Relaxed structures from a DFT study of these cases:
- an O vacancy with added H near the interface of Al2O3 on Ga-terminated GaAs(001)
- an O vacancy near the interface of Al2O3 on Ga-terminated GaAs(001)

They can include metastable forms and reference structures, such as a clean host or a free molecule. Learned potentials proposed many of the starting structures, and made any amorphous part.

A periodic cell (Al56As48Ga56H3O94, net moment 1 μB), relaxed in r2SCAN:
257
Lattice="11.3358 0 0 0 11.3358 0 -0.0466 0.1965 31.2178" pbc="T T T"
Ga 8.677 8.704 0.175
Ga 2.583 8.832 0.249
Ga 8.172 2.755 0.276
O 1.718 4.08 0.278
Ga 5.806 5.519 0.329
Ga 0.141 11.266 0.317
Ga 5.281 0.486 0.508
Ga 2.877 2.914 0.995
As 9.826 4.307 1.387
As 1.271 7.165 1.479
As 7.076 7.282 1.487
As 4.115 10.071 1.711
As 9.906 10.077 1.74
As 1.35 1.342 1.915
As 6.976 1.478 1.889
As 4.379 4.463 1.953
Ga 8.478 5.765 2.913
Ga 11.244 2.989 2.981
Ga 2.713 5.868 3.035
Ga 5.632 8.63 2.999
Ga 11.315 8.559 3.048
Ga 8.471 0.068 3.198
Ga 2.803 0.033 3.298
Ga 5.718 2.998 3.329
As 1.349 4.375 4.439
As 9.869 7.154 4.436
As 9.87 1.593 4.496
As 4.189 7.254 4.451
As 7.021 9.985 4.524
As 4.221 1.539 4.603
As 7.155 4.466 4.561
As 1.341 9.949 4.579
Ga 11.287 0.138 5.898
Ga 2.763 2.984 5.926
Ga 5.62 5.843 5.883
Ga 11.297 5.785 5.886
Ga 8.473 8.572 5.898
Ga 5.652 0.115 5.965
Ga 8.505 2.99 5.957
Ga 2.82 8.611 5.958
As 1.364 1.542 7.337
As 7.07 1.565 7.337
As 4.219 4.408 7.301
As 1.389 7.192 7.326
As 7.037 7.215 7.345
As 9.882 10.04 7.299
As 9.911 4.392 7.358
As 4.218 10.049 7.358
Ga 8.491 0.134 8.723
Ga 5.632 2.988 8.728
Ga 2.817 5.807 8.74
Ga 8.467 5.797 8.749
Ga -0.002 8.655 8.722
Ga 2.801 0.137 8.757
Ga 11.3 2.963 8.762
Ga 5.645 8.655 8.764
As 4.228 1.564 10.141
As 1.403 4.384 10.129
As 9.91 7.237 10.114
As 7.079 10.084 10.142
As 9.883 1.536 10.173
As 7.048 4.385 10.173
As 4.208 7.252 10.163
As 1.398 10.059 10.193
Ga 2.792 2.966 11.539
Ga 0.005 5.83 11.514
Ga 8.526 8.674 11.519
Ga -0.014 0.161 11.608
Ga 5.67 0.168 11.55
Ga 8.445 2.933 11.591
Ga 5.641 5.853 11.555
Ga 2.824 8.654 11.643
As 4.166 4.436 12.902
As 9.944 4.378 12.889
As 7.108 7.288 12.912
As 1.406 1.595 13.016
As 1.356 7.207 13.02
As 9.915 10.05 13
As 4.301 10.11 12.992
As 7.015 1.554 13.059
Ga 8.521 5.8 14.211
Ga 8.494 0.094 14.423
Ga 2.871 0.184 14.399
Ga -0.008 3.067 14.413
Ga 5.512 3.066 14.352
Ga 2.78 5.773 14.413
Ga 5.751 8.696 14.399
Ga 0.011 8.674 14.47
As 7.041 4.497 15.584
As 4.282 7.221 15.65
As 9.918 1.582 15.764
As 9.81 7.15 15.778
As 1.644 9.968 15.811
As 4.104 1.748 15.874
As 1.373 4.417 15.985
As 7.162 10.066 15.99
Ga 0.227 0.209 16.905
Ga 8.229 2.914 16.897
Ga 5.749 5.956 17.049
Ga 5.808 0.501 17.061
Ga 3.865 9.171 17.105
Ga -0.014 5.997 17.304
Ga 8.293 8.205 17.369
Ga 2.372 2.704 17.563
O 6.982 1.792 17.844
O 6.669 7.42 17.924
H 0.663 7.549 17.966
H 5.022 5.051 18.088
O 1.282 1.242 18.163
O 10.986 10.543 18.362
O 4.695 11.264 18.4
O 8.578 3.736 18.478
O 9.539 8.159 18.817
O 4.271 8.496 18.815
O 11.126 5.074 18.897
Al -0.022 8.884 18.884
O 2.772 3.755 19.08
Al 7.402 2.375 19.511
O 1.751 9.827 19.471
Al 5.939 7.754 19.605
Al 0.899 11.414 19.571
Al 9.865 3.86 19.707
Al 5.118 0.409 19.972
Al 1.217 4.696 20.025
Al 3.337 9.382 20.025
Al 4.326 3.636 20.134
O 6.22 3.724 20.088
O 6.815 0.62 20.282
O 9.009 2.25 20.284
O 0.226 3.116 20.301
O 1.907 6.434 20.316
O 7.512 6.949 20.294
O 5.184 6.273 20.383
Al 9.037 7.72 20.54
O 4.323 1.916 20.622
O 11.21 8.476 20.647
O 6.096 9.264 20.625
Al 7.016 5.307 20.768
O 10.797 11.26 20.786
O 8.922 4.855 20.898
O 1.742 0.916 21.008
O 4.031 10.767 21.049
Al 3.551 6.465 21.067
O 8.743 9.348 21.19
O 3.394 4.578 21.323
O 3.639 8.262 21.339
Al 7.329 10.466 21.285
Al 9.661 1.129 21.37
Al 0.574 6.973 21.454
O 0.247 5.202 21.626
Al 10.395 9.78 21.65
Al 0.842 2.27 21.696
Al 3.323 0.984 21.761
O 9.876 7.071 22.104
Al 5.013 9.18 22.247
O 8.5 0.252 22.257
Al 9.898 5.217 22.402
O 6.729 5.203 22.534
O 10.708 1.858 22.617
O 2.114 2.791 22.82
O 6.41 10.314 22.905
O 3.534 6.401 22.984
O 1.048 7.617 23.039
Al 3.057 4.436 23.082
O 6.007 7.827 23.086
O 6.642 2.079 23.276
O 8.971 3.829 23.35
O 3.972 0.767 23.396
Al 5.397 6.131 23.384
O 10.772 9.693 23.358
Al 7.174 3.776 23.511
O 3.707 9.346 23.626
O 4.69 4.279 23.7
Al 7.621 0.335 23.798
Al 2.664 7.829 23.773
Al 10.63 7.548 23.854
Al 9.808 2.447 24.034
O 10.636 5.758 24.034
Al 7.112 8.844 24.109
O 1.49 0.69 24.267
Al 5.289 1.581 24.264
Al 0.377 10.679 24.508
Al 3.069 10.842 24.47
Al 1.532 2.57 24.627
O 2.064 4.41 24.599
O 8.238 10.164 24.572
O 8.774 7.78 24.703
O 8.741 1.371 24.873
O 11.147 3.058 24.977
O 5.294 6.239 25.134
O 1.744 9.706 25.071
O 6.397 0.482 25.235
O 6.83 4.18 25.187
Al 10.873 4.774 25.426
O 4.662 2.591 25.542
Al 5.026 4.399 25.488
O 2.33 7.162 25.481
Al 9.48 9.365 25.51
O 11.017 8.137 25.585
O 6.108 8.932 25.653
O 10.591 10.77 25.846
O 3.974 11.364 25.933
Al 2.256 5.441 26.044
Al 1.336 8.442 26.242
Al 7.774 1.143 26.447
O 2.013 2.273 26.393
O 9.399 5.114 26.357
Al 5.854 7.311 26.374
Al 5.641 10.505 26.391
Al 8.967 7.086 26.522
Al 3.681 1.684 26.624
Al 7.62 4.555 26.73
O 3.748 4.828 26.701
O 0.632 5.212 26.759
O 7.346 6.489 26.849
O 7.923 2.768 27.073
O 8.876 8.899 27.109
O 4.603 7.217 27.608
Al 10.531 11.074 27.575
O 6.678 11.475 27.633
O 9.071 0.674 27.833
Al 0.861 2.284 27.796
O 6.049 4.511 27.808
O 2.082 8.989 27.777
O 4.819 9.827 27.867
O 0.698 0.539 28.04
O 10.677 3.149 28.012
O 9.95 6.905 28.016
Al 10.407 5.164 28.118
O 4.347 1.653 28.232
Al 4.508 5.525 28.293
Al 3.74 8.522 28.411
Al 9.02 2.64 28.455
O 11.008 9.685 28.526
O 8.635 4.505 28.767
Al 9.658 8.536 28.778
Al 4.832 11.296 28.801
Al 1.42 10.337 28.931
O 1.863 2.829 29.14
O 3.053 5.371 29.18
Al 7.698 11.448 29.236
Al 6.96 4.857 29.297
O 3.02 11.279 29.317
Al 3.139 1.708 29.554
O 0.108 5.341 29.596
O 5.704 6.043 29.734
O 8.427 9.834 29.724
Al 1.715 4.565 29.819
O 8.29 1.843 29.905
O 3.53 8.478 30.093
O 6.017 11.444 30.106
H 10.79 0.972 30.399
O 9.793 7.725 30.485
O 1.171 10.136 30.717
O 6.908 4.229 30.935
O 3.955 1.981 31.066
Ga 10.869 6.264 31.149

A periodic cell (Al56As48Ga56H3O94, charge -1), relaxed in r2SCAN:
257
Lattice="11.3358 0 0 0 11.3358 0 -0.0466 0.1965 31.2178" pbc="T T T"
Ga 8.677 8.702 0.167
Ga 2.587 8.825 0.232
Ga 8.174 2.748 0.27
O 1.727 4.078 0.269
Ga 5.806 5.518 0.331
Ga 0.145 11.259 0.314
Ga 5.278 0.474 0.487
Ga 2.877 2.903 0.984
As 9.83 4.294 1.387
As 1.275 7.156 1.475
As 7.08 7.272 1.495
As 4.118 10.056 1.703
As 9.911 10.063 1.741
As 1.354 1.33 1.916
As 6.975 1.459 1.879
As 4.38 4.446 1.954
Ga 8.476 5.743 2.92
Ga 11.239 2.966 2.989
Ga 2.708 5.846 3.039
Ga 5.625 8.609 3.007
Ga 11.312 8.537 3.053
Ga 8.465 0.047 3.199
Ga 5.715 2.971 3.33
Ga 2.801 11.345 3.298
As 1.345 4.347 4.446
As 9.867 7.126 4.444
As 9.866 1.564 4.506
As 4.18 7.229 4.463
As 7.016 9.96 4.532
As 4.218 1.509 4.609
As 7.151 4.436 4.568
As 1.339 9.923 4.585
Ga 11.277 0.099 5.916
Ga 2.756 2.948 5.939
Ga 11.285 5.745 5.9
Ga 5.608 5.805 5.899
Ga 8.461 8.537 5.912
Ga 5.641 0.079 5.981
Ga 8.498 2.958 5.973
Ga 2.802 8.576 5.98
As 7.06 1.53 7.35
As 4.208 4.366 7.321
As 1.367 7.146 7.343
As 9.868 9.996 7.316
As 1.358 1.502 7.351
As 9.904 4.355 7.38
As 7.028 7.172 7.36
As 4.211 10.006 7.379
Ga 8.476 0.096 8.742
Ga 2.786 0.088 8.783
Ga 5.623 2.942 8.758
Ga 11.293 2.917 8.789
Ga 8.448 5.748 8.782
Ga 2.798 5.762 8.765
Ga 5.631 8.599 8.794
Ga 11.292 8.583 8.754
As 4.224 1.51 10.167
As 9.866 1.494 10.19
As 1.389 4.34 10.161
As 7.036 4.335 10.208
As 4.197 7.187 10.191
As 9.859 7.183 10.176
As 1.377 9.979 10.189
As 7.069 10.036 10.159
Ga 5.662 0.099 11.588
Ga 2.799 2.926 11.569
Ga 8.441 2.891 11.64
Ga 5.622 5.789 11.614
Ga 11.294 5.751 11.566
Ga 8.458 8.625 11.6
Ga 11.289 11.4 11.592
Ga 2.792 8.581 11.664
As 1.404 1.476 12.947
As 4.19 4.348 12.973
As 9.91 4.319 12.972
As 1.344 7.128 13.036
As 6.988 7.286 13.01
As 4.277 10.029 13.015
As 9.894 9.995 13.04
As 7.024 1.469 13.089
Ga 8.473 5.834 14.257
Ga 2.894 0.157 14.38
Ga -0.007 2.85 14.382
Ga 5.562 2.955 14.432
Ga 2.783 5.705 14.451
Ga 0.002 8.608 14.481
Ga 8.456 11.342 14.506
Ga 5.556 8.62 14.598
As 7.036 4.459 15.618
As 9.857 1.5 15.829
As 9.905 7.102 15.819
As 1.597 9.994 15.769
As 4.102 1.638 15.922
As 1.4 4.201 15.853
As 3.997 7.204 15.903
As 7.102 9.984 16.083
Ga 8.977 3.63 16.772
Ga 0.227 0.222 16.958
Ga 10.847 5.118 17.041
Ga 5.637 5.837 17.044
Ga 5.691 0.357 17.19
Ga 8.24 8.036 17.331
Ga 2.399 2.703 17.574
Ga 2.691 8.691 17.695
O 6.69 7.186 17.938
H 1.033 7.935 18.018
H 5.03 4.811 18.067
O 1.305 1.236 18.189
O 6.23 1.763 18.369
O 11.166 10.432 18.416
O 8.595 3.534 18.56
O 4.721 11.014 18.625
O 4.287 8.324 18.671
Al 11.117 8.745 18.84
O 11.171 4.96 18.904
O 9.475 7.997 18.852
O 2.805 3.857 18.981
O 2.306 9.981 19.234
Al 7.461 2.439 19.512
Al 5.851 7.587 19.551
Al 1.123 11.308 19.565
Al 5.353 0.835 19.792
Al 9.971 3.795 19.782
Al 4.029 9.718 19.794
Al 4.388 3.969 20.079
Al 1.342 4.711 20.074
O 6.352 3.804 20.178
O 1.851 6.58 20.225
O 4.956 6.097 20.263
O 6.981 0.618 20.396
O 0.31 3.104 20.404
O 7.392 6.877 20.375
O 9.031 2.316 20.458
O 6.083 9.199 20.477
O 4.373 2.158 20.581
Al 8.92 7.656 20.573
O -0.008 8.615 20.605
O 10.902 11.292 20.777
O 9.04 4.907 20.911
Al 7.222 5.202 20.857
O 1.897 0.85 21.037
Al 3.45 6.684 20.999
O 8.747 9.324 21.111
O 4.398 10.957 21.113
O 3.094 4.641 21.243
O 3.762 8.444 21.184
Al 7.325 10.429 21.227
Al 9.724 1.11 21.402
Al 0.58 7.066 21.403
O 0.317 5.282 21.638
Al 10.382 9.821 21.615
Al 3.529 1.044 21.685
Al 0.924 2.162 21.723
O 9.919 7.127 22.055
Al 5.011 9.264 22.217
O 8.643 0.142 22.3
Al 10.012 5.257 22.415
O 6.785 5.226 22.579
O 10.778 1.798 22.676
O 2.087 2.827 22.87
O 3.517 6.532 22.897
O 6.484 10.286 22.874
Al 2.943 4.501 23.015
O 1.058 7.679 23.015
O 6.013 7.857 23.041
O 6.7 2.105 23.257
Al 5.369 6.175 23.307
O 10.751 9.679 23.348
O 3.986 0.85 23.397
O 9.045 3.853 23.358
Al 7.253 3.79 23.521
O 4.608 4.367 23.591
O 3.723 9.414 23.599
Al 7.67 0.33 23.771
Al 10.666 7.627 23.83
Al 2.66 7.916 23.77
Al 9.857 2.447 24.037
O 10.657 5.83 24.042
Al 7.116 8.862 24.085
Al 5.327 1.624 24.23
O 1.495 0.71 24.294
Al 3.069 10.911 24.428
Al 0.375 10.694 24.477
Al 1.54 2.608 24.624
O 2.032 4.487 24.594
O 8.218 10.186 24.634
O 8.78 7.806 24.687
O 8.759 1.393 24.868
O 11.16 3.09 25.005
O 1.754 9.711 25.015
O 5.27 6.271 25.07
O 6.402 0.511 25.207
O 6.79 4.188 25.167
Al 4.972 4.446 25.374
Al 10.884 4.814 25.418
O 4.648 2.641 25.479
O 2.344 7.204 25.475
Al 9.482 9.377 25.514
O 11.025 8.168 25.586
O 6.088 8.945 25.621
O 10.605 10.781 25.836
O 3.975 11.394 25.919
Al 2.257 5.488 26.04
Al 1.343 8.48 26.222
O 9.39 5.125 26.344
Al 5.835 7.321 26.326
Al 5.634 10.523 26.349
Al 7.779 1.157 26.423
O 2.031 2.316 26.389
Al 8.957 7.09 26.503
Al 3.7 1.725 26.587
Al 7.588 4.565 26.706
O 3.764 4.861 26.669
O 0.631 5.253 26.768
O 7.328 6.496 26.802
O 7.927 2.785 27.06
O 8.875 8.902 27.11
O 4.613 7.226 27.593
Al 10.538 11.09 27.562
O 6.669 11.494 27.614
O 9.068 0.678 27.821
Al 0.869 2.303 27.779
O 6.072 4.521 27.835
O 2.09 9.021 27.757
O 4.826 9.842 27.839
O 0.702 0.558 28.028
O 10.684 3.162 28.007
O 9.936 6.91 28.009
Al 10.414 5.176 28.11
O 4.359 1.685 28.202
Al 4.535 5.529 28.275
Al 9.022 2.662 28.445
Al 3.75 8.541 28.387
O 11.01 9.702 28.522
O 8.66 4.513 28.791
Al 9.661 8.544 28.765
Al 4.856 11.324 28.753
Al 1.433 10.359 28.914
O 1.866 2.836 29.133
O 3.087 5.351 29.175
Al 7.705 11.456 29.215
Al 6.984 4.875 29.31
O 3.038 11.296 29.288
Al 3.154 1.723 29.526
O 0.127 5.357 29.589
O 5.728 6.068 29.742
O 8.428 9.841 29.721
Al 1.731 4.57 29.81
O 8.295 1.849 29.892
O 3.523 8.473 30.068
O 6.02 11.455 30.083
H 10.785 0.968 30.405
O 9.797 7.728 30.479
O 1.188 10.148 30.703
O 6.91 4.229 30.942
O 3.956 1.977 31.052
Ga 10.873 6.263 31.142

A periodic cell (Al56As48Ga56H3O94, charge -1), relaxed in r2SCAN:
257
Lattice="11.3358 0 0 0 11.3358 0 -0.0466 0.1965 31.2178" pbc="T T T"
Ga 8.673 8.706 0.176
Ga 2.583 8.836 0.236
Ga 8.173 2.757 0.292
O 1.743 4.105 0.28
Ga 0.135 11.268 0.316
Ga 5.802 5.529 0.361
Ga 5.28 0.484 0.494
Ga 2.883 2.909 0.978
As 9.83 4.303 1.394
As 1.274 7.167 1.481
As 7.08 7.282 1.505
As 4.116 10.064 1.7
As 9.903 10.07 1.742
As 1.352 1.34 1.902
As 6.971 1.463 1.89
As 4.375 4.447 1.965
Ga 8.471 5.747 2.923
Ga 11.238 2.969 2.984
Ga 2.7 5.847 3.039
Ga 5.619 8.616 3.007
Ga 11.303 8.544 3.051
Ga 8.46 0.048 3.203
Ga 5.708 2.972 3.338
Ga 2.791 11.352 3.287
As 1.337 4.349 4.441
As 9.857 7.132 4.439
As 9.863 1.566 4.496
As 4.173 7.231 4.452
As 7.007 9.962 4.529
As 4.204 1.511 4.603
As 7.143 4.442 4.564
As 1.328 9.931 4.572
Ga 11.267 0.099 5.908
Ga 2.743 2.947 5.933
Ga 11.272 5.745 5.887
Ga 5.597 5.808 5.892
Ga 8.447 8.536 5.908
Ga 5.626 0.079 5.969
Ga 8.489 2.958 5.957
Ga 2.787 8.576 5.955
As 1.344 1.501 7.342
As 7.048 1.531 7.323
As 4.194 4.367 7.307
As 1.356 7.149 7.316
As 9.857 9.995 7.303
As 9.891 4.353 7.36
As 7.011 7.172 7.354
As 4.187 10.002 7.351
Ga 8.458 0.098 8.716
Ga 5.613 2.939 8.732
Ga 2.773 5.762 8.74
Ga 11.283 8.575 8.731
Ga 2.771 0.076 8.764
Ga 11.27 2.913 8.772
Ga 8.435 5.74 8.764
Ga 5.594 8.598 8.77
As 4.217 1.499 10.13
As 1.363 4.343 10.131
As 9.862 7.165 10.146
As 7.031 10.043 10.111
As 9.837 1.497 10.168
As 7.025 4.323 10.185
As 4.163 7.181 10.171
As 1.354 9.976 10.17
Ga 2.777 2.913 11.502
Ga 8.424 8.614 11.505
Ga 5.662 0.115 11.571
Ga 8.424 2.89 11.639
Ga 11.271 5.724 11.57
Ga 5.594 5.772 11.571
Ga 2.751 8.567 11.647
Ga 11.254 11.395 11.562
As 1.367 1.5 12.884
As 4.181 4.295 12.913
As 7.008 7.249 12.917
As 9.88 4.303 12.994
As 1.297 7.123 13.036
As 4.259 10.032 12.959
As 9.794 10.002 12.953
As 7.012 1.479 13.108
Ga 2.849 0.171 14.282
Ga 8.435 5.833 14.275
Ga -0.021 2.823 14.394
Ga 2.761 5.628 14.364
Ga 11.134 8.577 14.399
Ga 5.657 8.656 14.442
Ga 5.542 2.966 14.454
Ga 8.46 11.348 14.521
As 1.445 9.996 15.512
As 4.229 7.084 15.644
As 7.012 4.469 15.673
As 1.359 4.228 15.839
As 9.91 1.436 15.887
As 4.034 1.623 15.886
As 9.736 7.142 15.86
As 7.069 9.951 16.049
Ga 2.393 8.111 16.739
Ga 8.987 3.601 16.761
Ga 0.333 0.14 17.026
Ga 10.795 5.188 17.028
H 1.172 7.147 16.966
Ga 5.598 0.267 17.088
Ga 5.634 5.844 17.18
Ga 2.406 2.764 17.541
Ga 8.087 8.066 17.504
H 4.908 4.766 18.041
O 1.369 1.294 18.203
O 6.385 7.318 18.155
O 6.222 1.583 18.316
O 8.547 3.499 18.541
O 2.677 8.664 18.474
O 0.189 10.394 18.518
O 4.648 10.813 18.556
O 11.152 4.926 18.888
O 9.21 7.945 18.891
O 2.808 3.861 18.998
Al 1.116 9.078 19.241
Al 7.462 2.308 19.481
Al 3.685 9.719 19.628
Al 1.067 0.303 19.748
Al 5.391 0.648 19.726
Al 9.949 3.731 19.741
Al 5.966 7.527 19.943
Al 1.319 4.662 20.019
Al 4.435 3.894 20.104
O 6.393 3.685 20.184
O 1.844 6.531 20.24
O 2.083 10.24 20.181
O 5.001 5.895 20.283
O 7.017 0.573 20.372
O 9.079 2.199 20.351
O 0.282 3.069 20.37
O 4.432 2.043 20.474
O 7.442 6.759 20.582
Al 8.922 7.701 20.576
O 0.107 8.513 20.585
O 6.396 9.188 20.578
O 4.192 8.239 20.658
O 10.934 11.347 20.846
Al 7.273 5.053 20.913
Al 3.475 6.511 20.945
O 9.066 4.75 20.97
O 4.445 10.849 21.027
O 1.928 1.162 21.116
O 3.1 4.581 21.279
O 8.904 9.341 21.251
Al 7.492 10.463 21.292
Al 0.541 6.96 21.433
Al 9.756 1.144 21.47
Al 3.588 0.977 21.601
Al 10.576 9.769 21.557
O 0.36 5.17 21.694
Al 0.917 2.371 21.83
O 9.98 7.056 22.019
Al 5.127 9.312 22.047
O 8.623 0.245 22.355
Al 10.023 5.198 22.443
O 6.764 5.16 22.617
O 10.774 1.897 22.725
O 3.531 6.627 22.807
O 6.51 10.321 22.9
O 2.043 2.933 23.017
O 1.056 7.618 23.024
O 6.022 7.869 23.001
Al 2.883 4.547 23.068
O 4.02 0.838 23.315
O 6.69 2.116 23.3
Al 5.37 6.187 23.304
O 3.685 9.414 23.333
O 10.831 9.694 23.318
O 9.034 3.857 23.449
Al 7.255 3.778 23.595
O 4.548 4.444 23.62
Al 7.668 0.354 23.82
Al 10.67 7.608 23.832
Al 2.642 7.953 23.761
Al 9.857 2.465 24.123
O 10.655 5.815 24.061
Al 7.112 8.893 24.061
Al 5.309 1.61 24.235
O 1.534 0.712 24.315
Al 3.102 10.904 24.316
Al 0.424 10.688 24.464
O 8.235 10.194 24.648
Al 1.536 2.639 24.711
O 1.987 4.578 24.675
O 8.819 7.812 24.678
O 8.762 1.397 24.928
O 1.829 9.664 24.922
O 11.16 3.096 25.098
O 5.27 6.304 25.064
O 6.404 0.532 25.24
O 6.753 4.186 25.223
O 4.582 2.647 25.44
Al 4.945 4.468 25.381
Al 10.924 4.84 25.458
O 2.392 7.232 25.489
Al 9.509 9.383 25.509
O 11.061 8.183 25.577
O 6.08 8.961 25.6
O 10.662 10.773 25.836
O 3.987 11.378 25.839
Al 2.271 5.54 26.115
Al 1.373 8.504 26.203
Al 5.84 7.341 26.323
Al 5.644 10.534 26.347
O 2.032 2.319 26.438
O 9.402 5.139 26.37
Al 7.783 1.171 26.469
Al 8.966 7.099 26.511
Al 3.69 1.69 26.567
Al 7.586 4.582 26.74
O 3.785 4.885 26.702
O 0.636 5.302 26.833
O 7.332 6.514 26.798
O 7.932 2.803 27.098
O 8.894 8.917 27.104
O 4.632 7.25 27.605
Al 10.549 11.094 27.563
O 6.677 11.495 27.636
O 2.097 9.062 27.736
O 9.079 0.68 27.835
Al 0.868 2.315 27.823
O 4.818 9.864 27.824
O 6.087 4.545 27.879
O 9.929 6.929 28.026
O 0.703 0.57 28.053
O 10.69 3.18 28.051
Al 10.421 5.202 28.138
O 4.366 1.671 28.175
Al 4.554 5.558 28.305
Al 3.748 8.562 28.378
Al 9.029 2.689 28.48
O 11.018 9.712 28.533
O 8.669 4.537 28.826
Al 9.665 8.561 28.776
Al 4.873 11.328 28.763
Al 1.438 10.374 28.926
O 1.885 2.858 29.155
O 3.083 5.395 29.174
Al 7.718 11.463 29.232
Al 6.995 4.9 29.349
O 3.048 11.309 29.297
Al 3.173 1.736 29.518
O 0.132 5.38 29.613
O 8.431 9.843 29.725
Al 1.74 4.6 29.823
O 5.732 6.092 29.773
O 8.297 1.857 29.911
O 3.501 8.498 30.054
O 6.029 11.457 30.096
H 10.767 0.969 30.406
O 9.799 7.739 30.492
O 1.187 10.162 30.711
O 3.977 1.996 31.042
O 6.908 4.241 30.971
Ga 10.873 6.28 31.162
